Relaxed structures from a DFT study of the etch step *Ga + *NH2 + HBr(g) → *Ga-Br + NH3(g) (HBr turning NH2 into NH3; once the site has reacted with 1 HBr) on GaN(10-10), with one OH on each top Ga and one H on each top N

They can include metastable forms, forms that only their symmetry keeps from distorting, and reference structures, such as a clean host or a free molecule. Many lattices were held, and may come from another functional. Learned potentials proposed many of the starting structures, and made any amorphous part.

A slab (1 Br, 48 Ga, 25 H, 48 N and 12 O atoms), relaxed in r2SCAN+rVV10 with the first 66 atoms held:
134
Lattice="10.8451 0 0 -4.9375 9.0948 0 0 0 27.5" pbc="T T F"
H 3.904 1.335 6
H 6.695 2.85 6.001
H -1.358 4.366 6.001
H 1.434 5.881 6
H 4.227 7.397 6
H -3.826 8.913 6
O 1.875 0.175 6.474
O 4.667 1.692 6.474
O 7.458 3.207 6.474
O -0.595 4.723 6.474
O 2.197 6.238 6.474
O 4.99 7.754 6.474
H 8.355 1.286 7.27
H 0.302 2.801 7.27
H 3.094 4.317 7.27
H 5.886 5.833 7.27
H -2.167 7.349 7.27
H 0.626 8.865 7.27
Ga 1.416 0.73 8.147
Ga 4.208 2.245 8.147
Ga 7 3.761 8.147
Ga -1.053 5.277 8.147
Ga 1.739 6.793 8.147
Ga 4.531 8.308 8.147
N 8.535 0.926 8.213
N 0.482 2.442 8.213
N 3.275 3.957 8.213
N 6.067 5.473 8.213
N -1.986 6.989 8.213
N 0.806 8.505 8.213
Ga 6.812 0.773 9.089
N 3.098 0.956 9.089
Ga -1.241 2.288 9.089
N 5.89 2.471 9.089
Ga 1.551 3.804 9.089
N -2.163 3.987 9.089
Ga 4.343 5.32 9.089
N 0.629 5.503 9.089
Ga -3.71 6.836 9.089
N 3.421 7.019 9.089
Ga -0.918 8.352 9.089
N -4.632 8.535 9.089
Ga 0.002 0.001 10.917
N 7.124 0.199 10.915
Ga 2.794 1.516 10.917
N -0.929 1.715 10.915
Ga 5.586 3.032 10.918
N 1.863 3.231 10.915
Ga -2.467 4.548 10.918
N 4.656 4.747 10.915
Ga 0.325 6.064 10.917
N -3.397 6.262 10.915
Ga 3.117 7.58 10.917
N -0.605 7.778 10.915
Ga 5.424 0.001 11.837
N 1.702 0.199 11.839
Ga 8.216 1.518 11.838
N 4.494 1.715 11.839
Ga 0.163 3.033 11.837
N 7.285 3.231 11.841
Ga 2.955 4.549 11.837
N -0.767 4.746 11.839
Ga 5.747 6.064 11.838
N 2.025 6.262 11.839
Ga -2.306 7.58 11.837
N 4.817 7.778 11.839
Ga 1.403 0.753 13.678
N 8.516 0.948 13.656
Ga 4.194 2.263 13.678
N 0.473 2.471 13.664
Ga 6.962 3.799 13.667
N 3.276 3.983 13.657
Ga -1.073 5.317 13.667
N 6.066 5.527 13.691
Ga 1.723 6.839 13.665
N -2 7.029 13.696
Ga 4.514 8.33 13.668
N 0.763 8.534 13.697
Ga 6.816 0.759 14.591
N 3.103 0.941 14.62
Ga 9.596 2.285 14.554
N 5.888 2.474 14.602
Ga 1.573 3.802 14.562
N 8.665 3.998 14.567
Ga 4.356 5.307 14.593
N 0.639 5.513 14.566
N 3.421 7.02 14.593
N -4.63 8.529 14.595
Ga -3.677 6.833 14.66
Ga -0.922 8.313 14.684
Ga 10.761 0.018 16.381
N 7.121 0.206 16.406
Ga 2.819 1.575 16.419
N 9.883 1.729 16.368
Ga 5.576 3.04 16.437
N 1.894 3.261 16.378
Ga 8.362 4.54 16.395
N 4.666 4.744 16.412
Ga 0.383 6.06 16.396
Ga 3.105 7.604 16.421
N -3.361 6.295 16.528
N -0.615 7.728 16.572
Ga 0.181 3.019 17.249
N -0.718 4.692 17.172
Ga 8.226 1.497 17.342
N 4.525 1.666 17.329
N 7.301 3.206 17.301
N 2.07 6.229 17.301
N 4.83 7.744 17.299
N 1.485 0.53 17.36
Ga 2.986 4.525 17.368
Ga 5.753 6.025 17.4
Ga 0.534 9.051 17.462
Ga -2.03 7.067 17.787
H -3.036 8.927 17.972
H 1.128 1.155 18.129
H 7.127 3.557 18.249
H -0.935 4.891 18.163
H 1.864 6.633 18.228
H 4.631 8.11 18.239
H 4.29 2.023 18.265
O 8.562 0.829 19.01
O 0.36 2.448 18.989
O 3.141 3.771 19.022
O 1.192 8.375 19.018
O 5.764 5.309 19.075
O -2.191 5.687 19.057
H 1.963 8.881 19.327
H 1.114 2.873 19.43
H 9.255 1.329 19.465
H 3.853 4.201 19.519
H 6.62 5.478 19.495
Br -1.913 8.569 19.765
H -1.953 6.059 19.916

A slab (1 Br, 48 Ga, 25 H, 48 N and 12 O atoms), relaxed in r2SCAN+rVV10 with the first 66 atoms held:
134
Lattice="10.8451 0 0 -4.9375 9.0948 0 0 0 27.5" pbc="T T F"
H 3.904 1.335 6
H 6.695 2.85 6.001
H -1.358 4.366 6.001
H 1.434 5.881 6
H 4.227 7.397 6
H -3.826 8.913 6
O 1.875 0.175 6.474
O 4.667 1.692 6.474
O 7.458 3.207 6.474
O -0.595 4.723 6.474
O 2.197 6.238 6.474
O 4.99 7.754 6.474
H 8.355 1.286 7.27
H 0.302 2.801 7.27
H 3.094 4.317 7.27
H 5.886 5.833 7.27
H -2.167 7.349 7.27
H 0.626 8.865 7.27
Ga 1.416 0.73 8.147
Ga 4.208 2.245 8.147
Ga 7 3.761 8.147
Ga -1.053 5.277 8.147
Ga 1.739 6.793 8.147
Ga 4.531 8.308 8.147
N 8.535 0.926 8.213
N 0.482 2.442 8.213
N 3.275 3.957 8.213
N 6.067 5.473 8.213
N -1.986 6.989 8.213
N 0.806 8.505 8.213
Ga 6.812 0.773 9.089
N 3.098 0.956 9.089
Ga -1.241 2.288 9.089
N 5.89 2.471 9.089
Ga 1.551 3.804 9.089
N -2.163 3.987 9.089
Ga 4.343 5.32 9.089
N 0.629 5.503 9.089
Ga -3.71 6.836 9.089
N 3.421 7.019 9.089
Ga -0.918 8.352 9.089
N -4.632 8.535 9.089
Ga 0.002 0.001 10.917
N 7.124 0.199 10.915
Ga 2.794 1.516 10.917
N -0.929 1.715 10.915
Ga 5.586 3.032 10.918
N 1.863 3.231 10.915
Ga -2.467 4.548 10.918
N 4.656 4.747 10.915
Ga 0.325 6.064 10.917
N -3.397 6.262 10.915
Ga 3.117 7.58 10.917
N -0.605 7.778 10.915
Ga 5.424 0.001 11.837
N 1.702 0.199 11.839
Ga 8.216 1.518 11.838
N 4.494 1.715 11.839
Ga 0.163 3.033 11.837
N 7.285 3.231 11.841
Ga 2.955 4.549 11.837
N -0.767 4.746 11.839
Ga 5.747 6.064 11.838
N 2.025 6.262 11.839
Ga -2.306 7.58 11.837
N 4.817 7.778 11.839
Ga 1.4 0.753 13.678
N 8.517 0.94 13.659
Ga 4.197 2.272 13.671
N 0.471 2.47 13.659
Ga 6.964 3.795 13.666
N 3.276 3.99 13.655
Ga -1.075 5.314 13.667
N 6.069 5.525 13.695
Ga 1.724 6.843 13.666
N -2.006 7.023 13.692
Ga 4.523 8.326 13.677
N 0.769 8.54 13.696
Ga 1.566 3.811 14.55
Ga 6.823 0.756 14.608
N 3.102 0.953 14.597
Ga 9.601 2.271 14.557
N 5.892 2.471 14.601
N 8.668 3.985 14.564
Ga 4.356 5.31 14.594
N 0.633 5.522 14.564
N 3.421 7.022 14.601
N -4.618 8.523 14.619
Ga -3.672 6.821 14.67
Ga -0.931 8.326 14.653
Ga 10.784 0.018 16.417
N 7.125 0.197 16.438
Ga 2.828 1.597 16.388
N 9.888 1.718 16.368
Ga 5.58 3.042 16.433
N 1.884 3.271 16.357
Ga 8.352 4.485 16.394
N 4.661 4.743 16.41
Ga 0.351 6.07 16.392
Ga 3.113 7.598 16.436
N -0.66 7.755 16.513
N -3.365 6.229 16.556
Ga 0.179 3.017 17.236
N -0.745 4.678 17.167
N 4.518 1.676 17.304
N 7.296 3.17 17.323
N 2.045 6.236 17.301
N 4.837 7.734 17.317
N 1.545 0.554 17.373
Ga 8.242 1.468 17.404
Ga 2.973 4.526 17.355
Ga 5.736 6.012 17.433
Ga 0.513 9.053 17.415
Ga -2.044 7.057 17.735
H -3.033 8.922 17.987
H 1.185 1.187 18.138
H 4.3 2.026 18.245
H -0.813 4.951 18.161
H 1.846 6.595 18.243
H 4.645 8.133 18.249
H 7.078 3.538 18.257
O 8.779 0.831 19.012
O 0.422 2.477 18.979
O 3.087 3.758 19.007
O 5.718 5.074 19.013
O -0.917 6.406 19.077
O 0.966 8.523 19.078
H 9.519 1.353 19.361
H 1.18 2.93 19.385
H 0.325 7.864 19.387
H 3.844 4.143 19.474
H 6.098 5.593 19.733
Br -3.476 7.751 19.773
H -1.383 6.462 19.921

A slab (1 Br, 48 Ga, 25 H, 48 N and 12 O atoms), relaxed in r2SCAN+rVV10 with the first 66 atoms held:
134
Lattice="10.8451 0 0 -4.9375 9.0948 0 0 0 30" pbc="T T F"
H 3.904 1.335 6
H 6.695 2.85 6.001
H -1.358 4.366 6.001
H 1.434 5.881 6
H 4.227 7.397 6
H -3.826 8.913 6
O 1.875 0.175 6.474
O 4.667 1.692 6.474
O 7.458 3.207 6.474
O -0.595 4.723 6.474
O 2.197 6.238 6.474
O 4.99 7.754 6.474
H 8.355 1.286 7.27
H 0.302 2.801 7.27
H 3.094 4.317 7.27
H 5.886 5.833 7.27
H -2.167 7.349 7.27
H 0.626 8.865 7.27
Ga 1.416 0.73 8.147
Ga 4.208 2.245 8.147
Ga 7 3.761 8.147
Ga -1.053 5.277 8.147
Ga 1.739 6.793 8.147
Ga 4.531 8.308 8.147
N 8.535 0.926 8.213
N 0.482 2.442 8.213
N 3.275 3.957 8.213
N 6.067 5.473 8.213
N -1.986 6.989 8.213
N 0.806 8.505 8.213
Ga 6.812 0.773 9.089
N 3.098 0.956 9.089
Ga -1.241 2.288 9.089
N 5.89 2.471 9.089
Ga 1.551 3.804 9.089
N -2.163 3.987 9.089
Ga 4.343 5.32 9.089
N 0.629 5.503 9.089
Ga -3.71 6.836 9.089
N 3.421 7.019 9.089
Ga -0.918 8.352 9.089
N -4.632 8.535 9.089
Ga 0.002 0.001 10.917
N 7.124 0.199 10.915
Ga 2.794 1.516 10.917
N -0.929 1.715 10.915
Ga 5.586 3.032 10.918
N 1.863 3.231 10.915
Ga -2.467 4.548 10.918
N 4.656 4.747 10.915
Ga 0.325 6.064 10.917
N -3.397 6.262 10.915
Ga 3.117 7.58 10.917
N -0.605 7.778 10.915
Ga 5.424 0.001 11.837
N 1.702 0.199 11.839
Ga 8.216 1.518 11.838
N 4.494 1.715 11.839
Ga 0.163 3.033 11.837
N 7.285 3.231 11.841
Ga 2.955 4.549 11.837
N -0.767 4.746 11.839
Ga 5.747 6.064 11.838
N 2.025 6.262 11.839
Ga -2.306 7.58 11.837
N 4.817 7.778 11.839
Ga 1.397 0.753 13.676
N 8.516 0.938 13.657
Ga 4.19 2.274 13.667
N 0.466 2.47 13.663
Ga 6.962 3.796 13.662
N 3.271 3.992 13.658
Ga -1.074 5.316 13.671
N 6.069 5.527 13.699
Ga 1.718 6.837 13.669
N -2.005 7.024 13.692
Ga 4.52 8.323 13.677
N 0.769 8.537 13.685
Ga 6.817 0.753 14.594
N 3.097 0.955 14.591
Ga 9.594 2.271 14.556
N 5.887 2.47 14.595
Ga 1.558 3.815 14.555
N 8.664 3.983 14.56
Ga 4.355 5.311 14.595
N 0.627 5.526 14.581
N 3.418 7.02 14.601
Ga -0.928 8.331 14.648
N -4.619 8.518 14.614
Ga -3.664 6.819 14.678
Ga 10.787 0.007 16.408
N 7.122 0.189 16.416
Ga 2.819 1.589 16.384
N 9.877 1.7 16.373
Ga 5.565 3.049 16.423
N 1.879 3.264 16.361
Ga 8.342 4.491 16.385
N 4.659 4.752 16.413
Ga 0.332 6.079 16.428
Ga 3.109 7.587 16.434
N -0.648 7.784 16.501
N -3.344 6.242 16.569
Ga 0.173 3.002 17.231
N -0.761 4.652 17.154
N 4.507 1.686 17.298
N 7.283 3.175 17.307
N 2.043 6.234 17.31
N 4.837 7.731 17.317
N 1.536 0.546 17.369
Ga 8.221 1.476 17.36
Ga 2.967 4.522 17.358
Ga 5.752 6.012 17.434
Ga 0.512 9.072 17.4
Ga -1.995 7.05 17.774
H -3.047 8.899 17.967
H 1.174 1.167 18.139
H 4.285 2.04 18.238
H 7.072 3.537 18.245
H -0.797 4.9 18.154
H 1.82 6.564 18.257
H 4.648 8.106 18.255
O 8.511 0.793 19.03
O 0.353 2.44 18.974
O 3.102 3.756 19.008
O 5.734 5.092 19.023
O -0.728 6.392 18.956
O 0.908 8.587 19.111
H 1.076 2.903 19.426
H 1.696 9.052 19.436
H 9.215 1.27 19.493
H 3.858 4.152 19.47
H -0.385 7.102 19.521
H 6.171 5.594 19.723
Br -3.334 7.723 19.772

A slab (2 Br, 48 Ga, 26 H, 48 N and 12 O atoms), relaxed in r2SCAN+rVV10 with the first 66 atoms held:
136
Lattice="10.8451 0 0 -4.9375 9.0948 0 0 0 30" pbc="T T F"
H 3.904 1.335 6
H 6.695 2.85 6.001
H -1.358 4.366 6.001
H 1.434 5.881 6
H 4.227 7.397 6
H -3.826 8.913 6
O 1.875 0.175 6.474
O 4.667 1.692 6.474
O 7.458 3.207 6.474
O -0.595 4.723 6.474
O 2.197 6.238 6.474
O 4.99 7.754 6.474
H 8.355 1.286 7.27
H 0.302 2.801 7.27
H 3.094 4.317 7.27
H 5.886 5.833 7.27
H -2.167 7.349 7.27
H 0.626 8.865 7.27
Ga 1.416 0.73 8.147
Ga 4.208 2.245 8.147
Ga 7 3.761 8.147
Ga -1.053 5.277 8.147
Ga 1.739 6.793 8.147
Ga 4.531 8.308 8.147
N 8.535 0.926 8.213
N 0.482 2.442 8.213
N 3.275 3.957 8.213
N 6.067 5.473 8.213
N -1.986 6.989 8.213
N 0.806 8.505 8.213
Ga 6.812 0.773 9.089
N 3.098 0.956 9.089
Ga -1.241 2.288 9.089
N 5.89 2.471 9.089
Ga 1.551 3.804 9.089
N -2.163 3.987 9.089
Ga 4.343 5.32 9.089
N 0.629 5.503 9.089
Ga -3.71 6.836 9.089
N 3.421 7.019 9.089
Ga -0.918 8.352 9.089
N -4.632 8.535 9.089
Ga 0.002 0.001 10.917
N 7.124 0.199 10.915
Ga 2.794 1.516 10.917
N -0.929 1.715 10.915
Ga 5.586 3.032 10.918
N 1.863 3.231 10.915
Ga -2.467 4.548 10.918
N 4.656 4.747 10.915
Ga 0.325 6.064 10.917
N -3.397 6.262 10.915
Ga 3.117 7.58 10.917
N -0.605 7.778 10.915
Ga 5.424 0.001 11.837
N 1.702 0.199 11.839
Ga 8.216 1.518 11.838
N 4.494 1.715 11.839
Ga 0.163 3.033 11.837
N 7.285 3.231 11.841
Ga 2.955 4.549 11.837
N -0.767 4.746 11.839
Ga 5.747 6.064 11.838
N 2.025 6.262 11.839
Ga -2.306 7.58 11.837
N 4.817 7.778 11.839
Ga 1.398 0.754 13.678
N 8.515 0.937 13.653
Ga 4.192 2.275 13.667
N 0.468 2.473 13.668
Ga 6.963 3.797 13.661
N 3.268 3.992 13.662
Ga -1.071 5.317 13.671
N 6.073 5.529 13.698
Ga 1.719 6.838 13.67
N -2.002 7.025 13.691
Ga 4.52 8.324 13.675
N 0.767 8.537 13.684
Ga 9.59 2.271 14.55
Ga 6.817 0.753 14.591
N 3.097 0.959 14.595
N 5.888 2.471 14.591
Ga 1.56 3.816 14.568
N 8.666 3.986 14.555
Ga 4.359 5.315 14.592
N 0.631 5.526 14.585
N 3.419 7.021 14.601
Ga -0.927 8.332 14.649
N -4.619 8.517 14.609
Ga -3.659 6.822 14.682
Ga 10.775 0 16.4
N 7.122 0.184 16.408
Ga 2.824 1.591 16.387
N 9.867 1.692 16.359
Ga 5.572 3.054 16.419
N 1.876 3.267 16.396
Ga 8.339 4.496 16.382
N 4.66 4.757 16.406
Ga 0.331 6.084 16.428
Ga 3.116 7.589 16.436
N -0.646 7.786 16.503
N -3.328 6.256 16.573
N -0.76 4.652 17.145
Ga 0.147 2.996 17.224
N 4.513 1.687 17.298
N 7.289 3.173 17.297
N 2.039 6.24 17.318
N 4.844 7.72 17.323
N 1.528 0.547 17.35
Ga 8.215 1.475 17.361
Ga 2.978 4.545 17.352
Ga 5.777 6.003 17.449
Ga 0.516 9.072 17.394
Ga -1.981 7.053 17.792
H -3.041 8.89 17.926
H 1.16 1.135 18.133
H -0.806 4.902 18.144
H 4.329 2.052 18.24
H 7.074 3.579 18.223
H 1.819 6.588 18.259
H 4.648 8.101 18.258
O 0.154 2.341 18.949
O 8.469 0.745 19.015
O 3.522 3.939 18.991
O 6.067 5.143 19.02
O -0.715 6.366 18.962
O 0.898 8.568 19.104
H 5.234 4.743 19.328
H 1.689 9.026 19.432
H 9.181 1.215 19.473
H -0.355 7.082 19.511
H 0.578 2.833 19.662
H 2.88 3.703 19.671
Br -3.228 7.835 19.809
H 2.143 0.795 20.785
Br 2.291 2.014 21.568

A slab (2 Br, 48 Ga, 23 H, 47 N and 12 O atoms), relaxed in r2SCAN+rVV10 with the first 66 atoms held:
132
Lattice="10.8451 0 0 -4.9375 9.0948 0 0 0 30" pbc="T T F"
H 3.904 1.335 6
H 6.695 2.85 6.001
H -1.358 4.366 6.001
H 1.434 5.881 6
H 4.227 7.397 6
H -3.826 8.913 6
O 1.875 0.175 6.474
O 4.667 1.692 6.474
O 7.458 3.207 6.474
O -0.595 4.723 6.474
O 2.197 6.238 6.474
O 4.99 7.754 6.474
H 8.355 1.286 7.27
H 0.302 2.801 7.27
H 3.094 4.317 7.27
H 5.886 5.833 7.27
H -2.167 7.349 7.27
H 0.626 8.865 7.27
Ga 1.416 0.73 8.147
Ga 4.208 2.245 8.147
Ga 7 3.761 8.147
Ga -1.053 5.277 8.147
Ga 1.739 6.793 8.147
Ga 4.531 8.308 8.147
N 8.535 0.926 8.213
N 0.482 2.442 8.213
N 3.275 3.957 8.213
N 6.067 5.473 8.213
N -1.986 6.989 8.213
N 0.806 8.505 8.213
Ga 6.812 0.773 9.089
N 3.098 0.956 9.089
Ga -1.241 2.288 9.089
N 5.89 2.471 9.089
Ga 1.551 3.804 9.089
N -2.163 3.987 9.089
Ga 4.343 5.32 9.089
N 0.629 5.503 9.089
Ga -3.71 6.836 9.089
N 3.421 7.019 9.089
Ga -0.918 8.352 9.089
N -4.632 8.535 9.089
Ga 0.002 0.001 10.917
N 7.124 0.199 10.915
Ga 2.794 1.516 10.917
N -0.929 1.715 10.915
Ga 5.586 3.032 10.918
N 1.863 3.231 10.915
Ga -2.467 4.548 10.918
N 4.656 4.747 10.915
Ga 0.325 6.064 10.917
N -3.397 6.262 10.915
Ga 3.117 7.58 10.917
N -0.605 7.778 10.915
Ga 5.424 0.001 11.837
N 1.702 0.199 11.839
Ga 8.216 1.518 11.838
N 4.494 1.715 11.839
Ga 0.163 3.033 11.837
N 7.285 3.231 11.841
Ga 2.955 4.549 11.837
N -0.767 4.746 11.839
Ga 5.747 6.064 11.838
N 2.025 6.262 11.839
Ga -2.306 7.58 11.837
N 4.817 7.778 11.839
Ga 1.398 0.76 13.682
N 8.526 0.951 13.663
Ga 4.2 2.279 13.668
N 0.467 2.468 13.667
Ga 6.975 3.794 13.669
N 3.258 3.981 13.662
Ga -1.074 5.311 13.673
N 6.053 5.512 13.673
Ga 1.723 6.83 13.669
N -2.01 7.024 13.684
Ga 4.504 8.329 13.673
N 0.781 8.537 13.675
Ga 6.825 0.757 14.595
N 3.1 0.947 14.614
Ga -1.236 2.276 14.585
N 5.894 2.471 14.591
Ga 1.555 3.796 14.58
N 8.679 3.985 14.581
Ga 4.348 5.303 14.596
N 0.634 5.508 14.579
Ga 7.146 6.809 14.631
N 3.418 7.017 14.6
Ga -0.907 8.321 14.625
N -4.622 8.534 14.629
N 7.141 0.197 16.402
Ga 2.895 1.646 16.386
N 9.913 1.714 16.418
Ga 5.612 3.064 16.427
N 1.855 3.239 16.409
Ga 8.369 4.528 16.414
N 4.649 4.733 16.395
Ga 0.359 6.057 16.415
Ga 3.085 7.575 16.443
Ga 5.728 9.071 16.399
N 7.432 6.236 16.462
N -0.587 7.762 16.458
N -0.748 4.722 17.241
N 4.57 1.688 17.303
N 7.324 3.188 17.304
N 2.048 6.211 17.324
N 4.806 7.693 17.321
Ga 8.224 1.482 17.399
Ga 0.17 3.022 17.372
Ga 2.989 4.512 17.392
Ga 0.542 9.055 17.409
Ga 5.743 5.987 17.455
Ga -2.126 7.236 17.494
Br 1.705 0.273 18.061
H 4.334 2.053 18.237
H 7.088 3.566 18.236
H -0.93 5.015 18.215
H 1.824 6.593 18.256
H 4.669 8.033 18.289
O 5.809 4.928 18.939
O 8.432 0.722 19.025
O 3.135 3.681 18.999
O 0.96 8.38 19.026
O 0.115 2.543 19.11
O -1.741 6.507 19.081
H 1.726 8.846 19.403
H 3.89 4.061 19.476
H 9.145 1.107 19.556
H 0.865 2.866 19.627
H 6.018 5.511 19.7
H -2.417 6.742 19.748
Br 6.255 7.638 20.38

A slab (2 Br, 48 Ga, 23 H, 47 N and 12 O atoms), relaxed in r2SCAN+rVV10 with the first 66 atoms held:
132
Lattice="10.8451 0 0 -4.9375 9.0948 0 0 0 30" pbc="T T F"
H 3.904 1.335 6
H 6.695 2.85 6.001
H -1.358 4.366 6.001
H 1.434 5.881 6
H 4.227 7.397 6
H -3.826 8.913 6
O 1.875 0.175 6.474
O 4.667 1.692 6.474
O 7.458 3.207 6.474
O -0.595 4.723 6.474
O 2.197 6.238 6.474
O 4.99 7.754 6.474
H 8.355 1.286 7.27
H 0.302 2.801 7.27
H 3.094 4.317 7.27
H 5.886 5.833 7.27
H -2.167 7.349 7.27
H 0.626 8.865 7.27
Ga 1.416 0.73 8.147
Ga 4.208 2.245 8.147
Ga 7 3.761 8.147
Ga -1.053 5.277 8.147
Ga 1.739 6.793 8.147
Ga 4.531 8.308 8.147
N 8.535 0.926 8.213
N 0.482 2.442 8.213
N 3.275 3.957 8.213
N 6.067 5.473 8.213
N -1.986 6.989 8.213
N 0.806 8.505 8.213
Ga 6.812 0.773 9.089
N 3.098 0.956 9.089
Ga -1.241 2.288 9.089
N 5.89 2.471 9.089
Ga 1.551 3.804 9.089
N -2.163 3.987 9.089
Ga 4.343 5.32 9.089
N 0.629 5.503 9.089
Ga -3.71 6.836 9.089
N 3.421 7.019 9.089
Ga -0.918 8.352 9.089
N -4.632 8.535 9.089
Ga 0.002 0.001 10.917
N 7.124 0.199 10.915
Ga 2.794 1.516 10.917
N -0.929 1.715 10.915
Ga 5.586 3.032 10.918
N 1.863 3.231 10.915
Ga -2.467 4.548 10.918
N 4.656 4.747 10.915
Ga 0.325 6.064 10.917
N -3.397 6.262 10.915
Ga 3.117 7.58 10.917
N -0.605 7.778 10.915
Ga 5.424 0.001 11.837
N 1.702 0.199 11.839
Ga 8.216 1.518 11.838
N 4.494 1.715 11.839
Ga 0.163 3.033 11.837
N 7.285 3.231 11.841
Ga 2.955 4.549 11.837
N -0.767 4.746 11.839
Ga 5.747 6.064 11.838
N 2.025 6.262 11.839
Ga -2.306 7.58 11.837
N 4.817 7.778 11.839
Ga 1.394 0.758 13.683
N 8.529 0.953 13.67
Ga 4.201 2.281 13.665
N 0.46 2.465 13.669
Ga 6.977 3.794 13.671
N 3.264 3.985 13.658
Ga -1.077 5.31 13.672
N 6.06 5.517 13.68
Ga 1.724 6.832 13.666
N -2.018 7.02 13.685
Ga 4.508 8.33 13.675
N 0.783 8.537 13.667
Ga 6.823 0.755 14.593
N 3.098 0.948 14.604
Ga -1.237 2.277 14.605
N 5.894 2.47 14.588
Ga 1.556 3.798 14.565
N 8.677 3.987 14.59
Ga 4.354 5.305 14.597
N 0.633 5.508 14.57
N 3.419 7.017 14.597
Ga -0.909 8.323 14.604
N -4.622 8.533 14.643
Ga -3.697 6.808 14.656
N 7.128 0.182 16.398
Ga 2.887 1.654 16.371
Ga 5.611 3.067 16.423
N 1.86 3.249 16.382
Ga 8.365 4.515 16.428
N 4.66 4.744 16.397
Ga 0.352 6.055 16.401
Ga 3.09 7.57 16.439
N -0.594 7.758 16.419
Ga 5.726 9.074 16.415
N 9.908 1.717 16.451
N 7.438 6.233 16.509
N -0.754 4.724 17.241
N 4.563 1.687 17.286
N 7.321 3.168 17.308
N 2.044 6.207 17.312
N 4.803 7.692 17.34
Ga 8.212 1.458 17.427
Ga 0.187 3.03 17.388
Ga 2.99 4.508 17.371
Ga 0.524 9.051 17.369
Ga 5.742 5.988 17.504
Ga -2.114 7.257 17.495
Br 1.701 0.292 18.055
H 4.334 2.046 18.223
H 7.066 3.546 18.235
H -0.882 5.025 18.219
H 1.844 6.574 18.252
H 4.63 8.087 18.281
O 5.771 4.839 18.932
O 8.592 0.704 19.013
O 3.174 3.701 18.989
O 0.989 8.473 19.024
O 0.418 2.732 19.138
O -1.407 6.783 19.088
H 7.802 0.343 19.443
H 1.288 3.041 19.439
H 3.975 4.062 19.407
H 0.246 8.012 19.45
H 6.056 5.37 19.707
H -2.116 6.834 19.766
Br 6.557 7.419 20.324

A slab (2 Br, 48 Ga, 23 H, 47 N and 12 O atoms), relaxed in r2SCAN+rVV10 with the first 66 atoms held:
132
Lattice="10.8451 0 0 -4.9375 9.0948 0 0 0 30" pbc="T T F"
H 3.904 1.334 6
H 6.695 2.85 6.001
H -1.358 4.366 6.001
H 1.434 5.881 6.001
H 4.227 7.397 6
H -3.826 8.913 6
O 1.875 0.176 6.474
O 4.667 1.692 6.474
O 7.458 3.207 6.474
O -0.595 4.723 6.474
O 2.197 6.238 6.474
O 4.99 7.754 6.474
H 8.355 1.286 7.27
H 0.302 2.801 7.27
H 3.094 4.317 7.27
H 5.886 5.833 7.27
H -2.167 7.349 7.27
H 0.626 8.865 7.27
Ga 1.416 0.73 8.147
Ga 4.208 2.245 8.147
Ga 7 3.761 8.147
Ga -1.053 5.277 8.147
Ga 1.739 6.793 8.147
Ga 4.531 8.308 8.147
N 8.535 0.926 8.213
N 0.482 2.442 8.213
N 3.274 3.957 8.214
N 6.067 5.473 8.214
N -1.986 6.989 8.214
N 0.806 8.505 8.213
Ga 6.812 0.773 9.089
N 3.098 0.956 9.089
Ga -1.241 2.288 9.089
N 5.89 2.471 9.09
Ga 1.551 3.804 9.089
N -2.163 3.987 9.09
Ga 4.343 5.32 9.089
N 0.629 5.503 9.089
Ga -3.71 6.836 9.089
N 3.421 7.019 9.089
Ga -0.918 8.352 9.089
N -4.632 8.535 9.089
Ga 0.002 0.001 10.917
N 7.124 0.199 10.915
Ga 2.794 1.516 10.917
N -0.929 1.715 10.915
Ga 5.586 3.032 10.918
N 1.864 3.231 10.915
Ga -2.467 4.548 10.918
N 4.656 4.746 10.915
Ga 0.325 6.064 10.917
N -3.397 6.262 10.915
Ga 3.117 7.58 10.917
N -0.605 7.778 10.915
Ga 5.424 0.001 11.837
N 1.702 0.199 11.839
Ga 8.216 1.518 11.838
N 4.494 1.715 11.839
Ga 0.163 3.033 11.837
N 7.285 3.231 11.84
Ga 2.955 4.549 11.837
N -0.767 4.746 11.839
Ga 5.748 6.064 11.838
N 2.025 6.262 11.839
Ga -2.306 7.58 11.837
N 4.817 7.778 11.839
Ga 1.396 0.765 13.681
N 8.528 0.953 13.671
Ga 4.201 2.28 13.668
N 0.459 2.469 13.675
Ga 6.975 3.795 13.669
N 3.262 3.983 13.661
Ga -1.073 5.307 13.671
N 6.058 5.518 13.678
Ga 1.723 6.831 13.666
N -2.008 7.021 13.676
Ga 4.506 8.33 13.675
N 0.785 8.538 13.667
Ga 6.823 0.755 14.598
N 3.096 0.949 14.615
Ga 9.603 2.276 14.608
N 5.895 2.47 14.59
Ga 1.559 3.794 14.579
N 8.677 3.985 14.582
Ga 4.349 5.307 14.593
N 0.636 5.504 14.572
Ga -3.69 6.819 14.632
N 3.415 7.018 14.597
Ga -0.906 8.326 14.603
N -4.619 8.542 14.632
N 7.131 0.198 16.408
Ga 2.891 1.641 16.391
Ga 5.612 3.059 16.425
N 1.866 3.239 16.405
Ga 8.369 4.526 16.414
N 4.657 4.732 16.394
Ga 0.352 6.06 16.4
Ga 3.083 7.582 16.442
N -0.583 7.77 16.416
Ga 5.728 9.08 16.405
N 9.9 1.718 16.464
N -3.39 6.247 16.465
N -0.75 4.723 17.231
N 4.564 1.688 17.304
N 7.312 3.203 17.306
N 2.042 6.211 17.315
N 4.802 7.698 17.291
Ga 0.182 3.035 17.39
Ga 2.993 4.518 17.386
Ga 5.745 6 17.411
Ga 0.532 9.054 17.386
Ga 8.205 1.484 17.45
Ga -2.109 7.256 17.472
Br 1.68 0.26 18.099
H 4.339 2.053 18.24
H 7.104 3.569 18.248
H -0.916 5.041 18.201
H 1.821 6.57 18.255
H 4.738 7.958 18.315
O 3.21 3.721 19.002
O 5.909 5.111 18.981
O 0.708 8.309 19.029
O 8.024 0.885 19.129
O 0.317 2.662 19.136
O -1.679 6.604 19.088
H 1.144 2.983 19.527
H 3.942 4.144 19.48
H -0.974 7.14 19.49
H 1.43 8.766 19.497
H 8.813 0.585 19.621
H 5.994 5.758 19.709
Br 5.431 8.019 20.364
